S at the (10-13)[1-210] symmetric tilt grain boundary in hcp Ru, 1.5 solute atoms per nm² by RPBE (remark: the same calculation in r2SCAN missed its lab check) → segregation energy from its most stable site in bulk Ru (negative if bound) (most stable site) -1.25 eV